Computed values

| Compound | Symmetry | Method | Result |
|---|---|---|---|
| Cu$_5$ZnIn$_2$ | P4/mmm, no. 123 | DFT-r2SCAN | single-crystal elastic constant C11 189 GPa; single-crystal elastic constant C12 57.4 GPa; single-crystal elastic constant C13 120 GPa; single-crystal elastic constant C33 127 GPa; single-crystal elastic constant C44 64.5 GPa; single-crystal elastic constant C66 5.4 GPa |
| Nb$_2$Co$_{12}$P$_7$ | P-6, no. 174 | DFT-r2SCAN | formation energy -0.59 eV/atom |
| YMoN3 | Cmcm | DFT-r2SCAN | energy above the convex hull 16 meV per atom; cohesive energy per atom 5.92 eV/atom; density 5.57 g/cm³ |
| Ti$_6$Co$_5$Ga | Immm, no. 71 | DFT-r2SCAN | cell volume per atom 13.8 Å3/atom |
| NaAg$_2$YF$_6$ | C2/m, no. 12 | r2SCAN shifted to the HSE06 gap | absorption threshold for vertical transitions at α = 1 μm⁻¹ 4.95 eV; calculated optical absorption onset relative to E$_g$ 0.57 eV; absorption threshold for vertical transitions at α = 10 μm⁻¹ 7.34 eV; direct absorption coefficient at 589 nm 0.00 per μm; limiting efficiency of a 0.5-micrometre-thick solar cell based on the direct absorption spectrum 0.0 % |
| CaAu$_2$O$_4$ | I4$_1$/a, no. 88 | DFT-HSE06 | calculated VBM–CBM gap 3.35 eV |
| Ba$_5$Pb$_2$I$_2$ | Cmce, no. 64 | r2SCAN+rVV10 | electron occupation of the 5p subshell per iodine atom 5.7; centre of gravity of the occupied I 5p states with respect to the top of the valence band -4.99 eV |
| CaAu$_2$Si | Cmcm, no. 63 | DFT-r2SCAN | single-crystal elastic constant C11 104 GPa; single-crystal elastic constant C12 66.0 GPa; single-crystal elastic constant C13 58.2 GPa; single-crystal elastic constant C22 152 GPa; single-crystal elastic constant C23 88.4 GPa; single-crystal elastic constant C33 137 GPa |
| Y$_2$Ni$_3$Zn | P6$_3$/mmc, no. 194 | DFT-r2SCAN | C$_{abs}$/V of a small sphere in water (400–700 nm) 16 μm²/μm³; C$_{abs}$/V of a small sphere in water (700–1350 nm) 4.5 μm²/μm³ |
| Zr$_2$Ni$_3$Si | R-3m, no. 166 | DFT-r2SCAN | real part of the dielectric function at 633 nm -5.1; imaginary permittivity ε″ at 633 nm 21 |
| Nb$_3$Fe$_7$CoAl | P3m1, no. 156 | DFT-r2SCAN | mean atoms-in-molecules (AIM) charge on Nb 0.87 e; mean atoms-in-molecules (AIM) charge on Fe -0.41 e; mean atoms-in-molecules (AIM) charge on Co -0.71 e; mean atoms-in-molecules (AIM) charge on Al 0.95 e |
| CeYO$_2$Te | I4mm, no. 107 | DFT-r2SCAN | d$_{NN}$(Y–O) 2.26 Å; d$_{NN}$(Ce–O) 2.34 Å; d$_{NN}$(Y–Te) 3.48 Å |